[HSE06 on r²SCAN geometries] Si (space group Fd-3m), Tl on Si's site at the perfect 60° dislocation, Burgers vector 1/2⟨110⟩, line along ⟨110⟩, glide plane (111), core structure: glide set, with a 5/7 ring and its core atoms paired along the line, one defect per 15.4 Å of line (remark: the same calculation in r2SCAN missed its lab check): defect–dislocation binding energy at E_F = E_V + 0.23 eV, positive for attraction = 1.28 eV, defect–dislocation binding energy at E_F = E_V + 0.73 eV, positive for attraction = 1.28 eV
[RPBE on rescaled r²SCAN geometries] TiAl (space group P4/mmm), Br trapped at a vacancy of Al, Br next to 8 Ti and 4 Al, including the vacancy's formation, Br taken from Br2 gas, removed Al referred to the pure element (remark: not checked against measurements; run without spin, though r2SCAN would give the crystal moments): dissolution energy neglecting zero-point vibrations = 2.44 eV, ZPE-corrected solution energy (ZPE from r2SCAN) = 2.45 eV
[LDA] (Sc, W) co-doped monoclinic HfO2 (P21/c) with 12.5% Sc and 6.25% W on the cation sites, relaxed lattice parameters and positions (zero stress), one Hf26Sc4W2O64 SQS, no configurational averaging (remark: not checked against measurements): short lattice constant of the pseudocubic cell = 5.031 angstrom, pseudocubic lattice parameter b_pc, with a_pc ≤ b_pc ≤ c_pc = 5.125 angstrom, length of the longest pseudocubic cell edge = 5.191 angstrom
[r²SCAN on HSE06 geometries] HfZrO4 (space group Pc), Sr on Hf's site next to Ta on Hf's site, polar orthorhombic phase, Hf and Zr in alternate (001) planes, charge 0, spin 1/2, about C1 symmetry, nucleus: Zr with 7 O at 2.01 to 2.33 Å, 2.1 Å from the atom with the most spin (remark: this charge is never the stable one): ⁹¹Zr quadrupole coupling constant C_Q = -16.2 MHz, net unpaired spin inside the atomic Voronoi polyhedron = -0.012 electrons
[RPBE on rescaled r²SCAN geometries] platinum dialuminide (space group #225), P bound to the Al vacancy (remark: not checked against measurements; the lowest interstitial has a host atom off its site, which may take a high barrier to reach; in the undisturbed crystal it would dissolve less, bind to vacancies much more strongly and perhaps move faster): log10 of the vacancy concentration per host atom required to trap 50% of the P at 100 °C = -18.2, log10 of the vacancy concentration per host atom required to trap 50% of the P at 400 °C = -9.9, log10 of the vacancy concentration per host atom required to trap 50% of the P at 800 °C = -6.1
[rev-vdW-DF2] bilayer of WSSe (Se-W-S from the bottom) on WSSe (S-W-Se from the bottom) sliding from AbA BcB to AbA CaC stacking, under 4 GPa of vertical compressive stress, atomic planes lettered upward, capitals mark anions (remark: not checked against measurements; sensitive to the choice of valence shells): shear domain wall energy (Frenkel-Kontorova model) = 1.494 eV/nm, tensile domain wall energy (Frenkel-Kontorova model) = 2.351 eV/nm, width of a tensile domain wall in the Frenkel–Kontorova model = 4.22 nm
[rev-vdW-DF2 on r²SCAN+rVV10 geometries] a-GeO2, reaction Ge-O + NH3 → Ge-NH2 + H-O of one molecule with one Ge-O bond, averaged over 3 representative bonds (remark: barely checked against measurements; a learned potential made the glass; probably about 0.2 eV too low, to judge by coupled cluster on molecules; at some sites the attacked bond doesn't fully break; a higher saddle may lie on the way; at some sites it includes a lasting rearrangement of the glass; at some sites a higher saddle may lie on the way): relative TS energy ΔE_TS (w.r.t. the gas-phase reactant and guest-free glass) = 0.81 eV
[r²SCAN+rVV10] clean (110) surface of InP, etch step *InCl + HCl(g) → *InCl-Cl + H (on 1 P), where Cl is shared with In (HCl splitting its H-Cl bond; once the site has reacted with 1 HCl), 1.47 nm² surface cell (remark: the saddle covers only a later part of the step): Bader atomic charge of the reacting indium atom in the transition-state structure = 1.31 e, Bader atomic charge of the reacting phosphorus atom in the transition-state structure = -0.12 e, Bader atomic charge of the reacting chlorine atom in the transition-state structure = -0.68 e, Bader atomic charge of the reacting hydrogen atom in the transition-state structure = -0.47 e
[r²SCAN+rVV10//rev-vdW-DF2] gaseous AuC10H17N2 in the saturated vapor over solid Au2(C10H17N2)2 (C10H17N2 has SMILES CC1(C)CC2CC(C)(C)[N-]C2=N1), molecular crystal, space group Pbca, 4 formula units per primitive cell (remark: the same calculation in rev-vdW-DF2 missed its lab check on differences between like compounds; melting and decomposition are ignored): mole fraction x at the 1 Torr vapor-pressure temperature = 9.2e-18
[RPBE] F_i migration along the (011) twin boundary of MnP-structure NiSi (remark: not checked against measurements; some host atoms leave their sites in the lowest form): migration barrier along [100] = 0.79 eV, migration barrier along [01-1] = 0.62 eV
[ωB97M-V/SMD//B3LYP-D4 with no outer waters] aqueous conversion of [Sn(CH2N5)(OH)(H2O)2] (distorted seesaw, singlet, ligand bound by 1 ring N) to [Sn(CH3N5)(OH)2] (trigonal pyramidal, singlet, ligand bound by 1 ring N, protonated at ring N), balanced by liquid water; ligand, in any protonation state: 5-aminotetrazolate (remark: not checked against measurements): change in standard Gibbs free energy at 25 °C = -7.9 kJ mol⁻¹
[GGA-PBEsol] hydroxyl-terminated α-Al2O3(0001) (15.3 μ-OH/nm²), band of the scissor of CH2 bonded to two C (one mode per cell) at the reacting site after the step O-H* + Ru(EtCp)2 → O-Ru(EtCp)* + EtCpH, cell area 1.4 nm² (remark: not checked against measurements; the product may have lower forms; rough, from few k-points): infrared intensity per cell, sum of the two in-plane polarizations = 4.3 km/mol
[RPBE + harmonic transition-state theory on rescaled r²SCAN geometries and vibrations] Ti2N (space group P42/mnm), B migration by the interstitial mechanism, in the fastest direction, along [001] (remark: not checked against measurements; one saddle of the network is mostly a move of host atoms, with an assumed prefactor): log10 of the diffusion coefficient in m²/s at 100 °C = -13.8, log10 of the diffusion coefficient in m²/s at 400 °C = -10.9, log10 of the diffusion coefficient in m²/s at 800 °C = -9.5, activation energy for diffusion from the Arrhenius slope at 400 °C = 0.48 eV, base-10 logarithm of the Arrhenius prefactor for diffusion in m²/s at 400 °C = -7.2
[DD-PBE0] interstitial H in amorphous In-Si oxide (In:Si = 14:1), mean over sites (remark: a learned potential made the glass; not checked against measurements): (+1/-1) transition level below the conduction band minimum (only hydride configurations counted for charge -1) = -1.12 eV
[r²SCAN+rVV10] anatase TiO2(001), initially without adsorbates, modified by swapping 5.5 O per square nanometre for 2 Cl apiece, 1.28 nm² surface cell (remark: a rebuilt layer, which a real surface needn't reach; the starting surface has a lower form): mean Bader charge before modification of surface Ti bonded to 1 Cl of the added atoms = 2.32 e, final-state mean Bader charge of surface titanium bonded to 1 added Cl = 2.28 e, avg. Ti-O back bond length, surface before modification, intact bonds, surface Ti with 1 added Cl = 1.927 angstrom, mean interatomic distance along intact Ti–O back bonds in the modified surface, for surface Ti binding 1 added Cl = 1.909 angstrom
[r²SCAN+rVV10] one Ar atom on free-standing monolayer h-BN with a triangular 16-atom hole (ten B and six N) whose 12 rim atoms are replaced by O, upper-side physisorption minimum, relaxed defect with inequivalent faces (one labelled upper): computed Γ–Γ electronic gap with 112 membrane atoms per supercell = 5.56 eV
[r²SCAN] amorphous In-Ga oxide (In:Ga = 1:2), H atom (neighbours Ga at 1.60 Å (which has 3 O), In at 1.94 Å (5 O); nearest O at 2.62 and 2.62 Å) at an O vacancy holding one H (charge +1; as H on metal; the missing O was bonded to 1 In and 2 Ga; nearest metals Ga at 1.7 Å, In at 2.0 Å, Ga at 2.6 Å, Ga at 3.3 Å and In at 3.4 Å) (remark: such values missed their lab check, which had only other elements; a learned potential made the glass): C_Q (e²qQ/h) of ²H = 0.097 MHz, η_Q = 0.11
[ωB97X-D3(BJ)] gas-phase reaction of Ta(N(CH3)2)5 with HCOOH to form Ta(N(CH3)2)4(HCOO) and HN(CH3)2: r(Ta–N) of the reacting bond in the first reactant = 2.02 angstrom, MBO(Ta–N) for the reacting bond in the first reactant = 1.10, Hirshfeld stockholder charge of the first reactant's tantalum atom = 0.73 e, d(H–O) of the reacting bond in the second reactant = 0.97 angstrom, Mayer bond order of the second reactant's reacting hydrogen–oxygen bond = 0.95
[r²SCAN with semicore states] amorphous ternary oxide containing indium and zinc in a mole ratio of 2 to 1, Zn atom (bonded to 4 O at 1.92 to 2.02 Å), pristine, quenched model 5 (remark: such values missed their lab check; a learned potential made the glass): QCC C_Q for Zn-67 = 16.8 MHz
[PBE0-D3(BJ)//ωB97X-D3(BJ)] the gas-phase ion-pair formation e⁻ + TiCl3(hfac) → TiCl3⁺ + hfac⁻ + e⁻, hfac: hexafluoroacetylacetonato (remark: not checked against measurements): thermochemical threshold E_th(0 K) = 8.68 eV
[PBEsol on rescaled r²SCAN geometries] one additional Ar atom incorporated in an amorphous Ta2N matrix, in one cell, at the most stable site, with nearby atoms Ta 2.55, N 2.60, Ta 2.64, N 2.65, Ta 2.69, N 2.73, N 2.80, Ta 3.01, Ta 3.05, Ta 3.20 Å away, without zero-point energy (remark: not checked against measurements; a most stable site has a host atom moved to another place, and a lower one may have been missed; a learned potential made the glass): E_sol at the most favorable site per atom, from gaseous Ar = 3.85 eV
[HSE06 on r²SCAN geometries] non-crystalline In–Ga–Zn oxide with [In]:[Ga]:[Zn] = 1:3:2, In atom (with a share of the trapped electrons; neighbours O at 2.08, 2.16, 2.24 and 2.33 Å; nearest metal In at 2.91 Å; 1.9 Å from the defect) at an O vacancy with one H 2.5 Å away (charge -1; as H on metal; the missing O was bonded to 2 In, 1 Ga and 1 Zn; the metals nearest to the vacant site are In at 1.8 Å, In at 1.9 Å, Ga at 2.3 Å, Zn at 2.5 Å and Zn at 3.7 Å) (remark: such values missed their lab check, which had only other elements; a learned potential made the glass; metals trap two of the electrons, and in HSE06 such forms are almost never as stable as charge +1): indium-115 quadrupolar coupling C_Q = -238 MHz, η_Q = 0.71
[RPBE ΔSCF on r²SCAN+rVV10 geometries] bare Pd(111), surface Pd atom (bonded to 9 Pd, and to C and Al of the adsorbate; 0.2 Å above the adsorbate-free surface's top heavy atom) beside the adsorbed product of the step AlMe3 → AlMe2* + Me*, coverage 0.95 per nm² (remark: its lab check passed, but had no case like this; the product may have lower forms): Pd 3d5/2 binding energy (referenced to the Fermi level, calibrated to one measured line) = 335.91 eV, Pd 3d5/2 chemical shift referenced to the substrate's own Pd 3d5/2 line = 0.82 eV
[LAK on r²SCAN geometries] non-crystalline In–Ga–Zn oxide with [In]:[Ga]:[Zn] = 2:1:1, In atom (bonded to 5 O; 3.00 Å from the defect) at an O vacancy holding one H (charge -1; as H on metal; the missing O was bonded to 1 In and 2 Ga; nearest metals Ga at 1.9 Å, Ga at 2.0 Å, In at 2.3 Å, In at 3.0 Å and Zn at 3.5 Å) (remark: such values missed their lab check, which had only other elements; a learned potential made the glass; it may ionize in a larger cell; metals trap two of the electrons, and in HSE06 such forms are almost never as stable as charge +1): indium-115 quadrupolar coupling C_Q = 158 MHz
[r²SCAN+rVV10] α-cristobalite SiO2(101) with a single-silanol density of 4.9 nm⁻², band of the O-H stretch of weakly hydrogen-bonded OH bonded to Si (one mode per cell) at the reacting site before the step O-SiMe3* + ZrCp(NMe2)3 → O-Zr(C5H5)(NMe2)2* + SiMe3(NMe2) (earlier: SiMe3(NMe2) binds at O-H and loses NMe2 as HNMe2), cell area 1.6 nm² (remark: not checked against measurements): IR intensity per cell with the field normal to the surface = 17 km/mol
[optB88-vdW on rev-vdW-DF2 geometries] unpassivated θ-TaN(0001), Ta-terminated, ordered monolayer of the thiol C8H18S (R-SH → RS* + ½ H2, R = octyl), coverage 4.48 molecules nm⁻², 1 per surface cell (remark: this kind of calculation missed its lab check; such changes were mostly too negative; noisy by about 0.05 eV): WF shift vs. uncoated substrate = -1.96 eV
[a mean-field microkinetic model on optB88-vdW//rev-vdW-DF2 (worse than guessing on published processes)] MoO2(acac)2/H2O thermal ALD process for Mo on Mo(321), doses: 10 Pa for 2 s then 100 Pa for 10 s, with 5 s purges, acac: acetylacetonate (remark: this model missed its lab check; every site acts as a step edge in the model; the precursor already loosens a ligand as it lands; the model has no sink for the precursor's carbon, so any that stays limits growth; saturation is unsure, as dense layers rebuild the surface; no growth of Mo, with solid C favoured; that may be false, as this functional puts deposition too far uphill): net number of Mo atoms deposited per unit area per cycle at 100 °C = 0.00 atoms/nm², net number of Mo atoms deposited per unit area per cycle at 200 °C = 0.00 atoms/nm²
[DD-RSH-CAM] ordered inverse spinel dizinc stannate (space group #91), fluorine replacing oxygen (FO), 8d site, nearest neighbors 3 Zn + 1 Sn, mean bond length 2.04 Å: F–Sn nearest-neighbour bond length for charge +1 = 2.11 angstrom, F dopant offset from the lattice site at q = +1 = 0.12 angstrom
[PBE0-D3(BJ)//ωB97X-D3(BJ)] Cl atom elimination from MgCl(NiPr2) upon gas-phase electron capture to leave the Mg(NiPr2)⁻ anion (remark: not checked against measurements): thermochemical threshold E_th(0 K) = 3.86 eV
[r²SCAN] amorphous In-Ga-Zn oxide (In:Ga:Zn = 5:1:3), O atom (bonded to 2 In and 1 Ga; 3.22 Å from the defect) at an O vacancy holding one H (charge +1; as H on metal; the missing O was bonded to 4 In; nearest metals In at 2.0 Å, In at 2.0 Å, In at 2.3 Å, In at 3.6 Å and In at 3.6 Å) (remark: such values missed their lab check; a learned potential made the glass): NQCC C_Q for ¹⁷O = 4.67 MHz, η_Q = 0.30
[optB88-vdW on rev-vdW-DF2 geometries] bare NiAl(110), ordered monolayer of the carboxylic acid C11H5F17O2 (R-COOH → RCOO* + ½ H2, R = 1H,1H,2H,2H-perfluorodecyl), 2.89 molecules per nm², 1 per cell (remark: this kind of calculation missed its lab check; such changes were mostly too negative; noisy by about 0.05 eV): WF shift vs. uncoated substrate = 0.17 eV
[harmonic transition-state theory on rev-vdW-DF2] TiBr4* → TiBr3* + Br* on Si-terminated C54-TiSi2(111) with 17.6 H/nm² preadsorbed, surface cell area 1.36 nm² (remark: this method missed its lab check on clean surfaces' barriers; the surface itself rearranges; an adsorbed state may be short-lived; the layer has a lower arrangement that the search missed; the search may have missed a lower arrangement of the layer; may include a further rebuilding of the surface; may be too fast, as any rise to the separated fragments isn't counted): log10(k_1/s⁻¹), forward step, T = 200 °C = 3.9, log10(k_1/s⁻¹), forward step, T = 300 °C = 5.4, log10(k_1/s⁻¹), forward step, T = 400 °C = 6.5